Within HSE06, InGa3S6 (space group P1) is found to have a strong optical absorption onset E_onset at 10 μm⁻¹ of 4.151 eV, a 589 nm reflectivity of 16.83 %, a real refractive index (589 nm) of 2.392, an extinction coefficient at 589 nm of 0.000, a real refractive index (193 nm) of 2.698 and an extinction coefficient at 193 nm of 1.523.

Within PBEsol, Re on the Zr site (Re_Zr) in ZrS (space group P4/nmm, tetragonal) (1 in 16) is found to have a DOS near E_F (about ±0.4 eV) of 0.525 states/eV per atom.

ordered Cd0.2Zn0.8Se0.8Te0.2 (space group R3m, rhombohedral) was studied in HISS+SOC, where its theoretical VBM–CBM gap equals 0.64 eV.

In on the Cd site (In_Cd) in Rb2CaCdF6 (space group Fm-3m, cubic) (1 in 4) was studied in rMS-RPBEl, where its total spin moment per cell equals 1 μB and its largest on-site spin moment equals 0.482 μB.

ordered NbTe0.75Se0.25S (space group Pm, monoclinic) was studied in r2SCAN+D3(BJ) (remark: doubtful: it includes the strain energy of another functional's geometry), where its mixing energy relative to NbSeS and NbTeS in the R3m structure equals -5.070 meV per atom.

Within HSE06, BaAg2SiSe2Te2(110) surface (space group Fmm2, orthorhombic) (7.3 Å film) is found to have a theoretical lowest direct band-gap energy E_dir of 2.492 eV.

Within r2SCAN+D3(BJ), PdCu5Zn6(010) surface (space group Cmmm, orthorhombic) (17.2 Å film) is found to have a work function Φ of 4.56 eV.

As on the Sb site (As_Sb) in Ti5CuSb3 (space group P6_3/mcm, hexagonal) (1 in 12) was studied in HSE06, where its DOS near E_F (about ±0.4 eV) equals 0.479 states/eV per atom.

Y on the Sr site (Y_Sr) in SrPd4Si (space group Pmma, orthorhombic) (1 in 4) was studied in PBEsol, where its substitution energy equals -1.03 eV.

Within GAM, neutral antisite Sb on the In sublattice (Sb_In) (site 3 of 5) in In5GaP4Sb2 (space group Cm, monoclinic) (36-atom cell, from the pure elements) (remark: doubtful: it includes the strain energy of another functional's geometry) is found to have a formation enthalpy of 1.53 eV.

Within r²SCAN, SrAg2Al2 (space group P4/nmm, tetragonal) is found to have a ΔE_f of -0.26 eV per atom.

Within r2SCAN+SOC, Ta on the Nb site (Ta_Nb) in Nb2WCo9 (space group P4/mmm, tetragonal) (1 in 8) is found to have a DOS near E_F (about ±0.4 eV) of 0.788 states/eV per atom.

Pb substituting for Sn in ZrNbSn (space group I4/mmm) (1 in 10) was studied in r²SCAN, where its a equals 4.054 Å, its c equals 15.57 Å, its avg. dopant–NN distance (9 neighbors) equals 2.964 Å and its lattice volume change on a per-atom basis equals 0.328 %.

wolframite-type MgMoO4(110) surface (10.9 Å film) was studied in TASK, where its E_vac − E_CBM equals 4.39 eV.

BaNiSn2 (space group R-3m, rhombohedral) was studied in PET-OMat-S (machine-learned potential), where its modulus of rigidity (Hill average) equals 30.20 GPa, its E_VRH equals 74.90 GPa, its C11 equals 100.4 GPa, its C12 equals 30.85 GPa, its C13 equals 27.34 GPa and its C33 equals 68.45 GPa.

Pd8CuIn2(100) surface (space group C2/m, monoclinic) (20.0 Å film) was studied in r²SCAN, where its work function Φ equals 4.41 eV.